Simulation summary

[r2SCAN+rVV10] MgMoFe4 [F-43m], H_i^{×} center, 24 atoms per supercell (remark: doubtful): density of states within about 0.4 eV of the Fermi energy = 0.642 states/eV per atom, spin polarization near the Fermi level = 21.39 %, total spin moment per cell = 32.01 Bohr magnetons, highest spin magnetic moment among all atomic sites = 2.574 Bohr magnetons
[r2SCAN] Mn3SnC [Pm-3m], Cl_C center, 1-in-7 replacement: density of states within about 0.4 eV of the Fermi energy = 0.633 states/eV per atom, spin polarization near the Fermi level = -45.24 %, total spin moment per cell = 76.67 Bohr magnetons, highest spin magnetic moment among all atomic sites = 3.522 Bohr magnetons
[r2SCAN] Hf6PtSn [Pm-3], Ag_Pt center, 1-in-4 replacement: density of states within about 0.4 eV of the Fermi energy = 0.860 states/eV per atom
[HSE06] YNiZn4 [P-6m2], Cd substituting for Zn (6-fold site), 1 in 24: density of states within about 0.4 eV of the Fermi energy = 0.421 states/eV per atom
[optPBE-vdW] Ti6Ga2C [Fm-3m], Al substituting for Ga, 1 in 8: density of states within about 0.4 eV of the Fermi energy = 1.083 states/eV per atom, total spin moment per cell = 7.794 Bohr magnetons, highest spin magnetic moment among all atomic sites = 0.232 Bohr magnetons
[HSE06] HfTi3Ga2 [Pmc2_1]: density of states within about 0.4 eV of the Fermi energy = 0.630 states/eV per atom
[r2SCAN] AgCuO2 [P63/mmc], neutral O vacancy, 32-atom cell: density of states within about 0.4 eV of the Fermi energy = 0.224 states/eV per atom, spin polarization near the Fermi level = -24.31 %, total spin moment per cell = 13.97 Bohr magnetons, highest spin magnetic moment among all atomic sites = 0.979 Bohr magnetons
[r2SCAN] Ba2TiMoO6 [I4/mmm], neutral O vacancy, 30-atom cell: density of states within about 0.4 eV of the Fermi energy = 0.437 states/eV per atom
[optPBE-vdW] KEuSiS4 [P21/m], neutral Si vacancy, 28-atom cell: density of states within about 0.4 eV of the Fermi energy = 1.115 states/eV per atom, spin polarization near the Fermi level = 84.99 %, total spin moment per cell = 24.63 Bohr magnetons, highest spin magnetic moment among all atomic sites = 6.353 Bohr magnetons
[vdW-DF-cx] Ta3Nb2Au [P4/mmm]: density of states within about 0.4 eV of the Fermi energy = 0.980 states/eV per atom
[r2SCAN] Sc2Zr2Ti3MnP4 [Cmm2]: density of states within about 0.4 eV of the Fermi energy = 0.578 states/eV per atom, spin polarization near the Fermi level = 0.71 %, highest spin magnetic moment among all atomic sites = 3.173 Bohr magnetons, ΔE_mix vs. Pmm2 Sc2Zr3Ti3P4 and Pmm2 Sc2Ti3Mn3P4 = -13.91 meV per atom
[HSE12s] Ba2MgAu4Ge3 [P-4m2]: density of states within about 0.4 eV of the Fermi energy = 0.370 states/eV per atom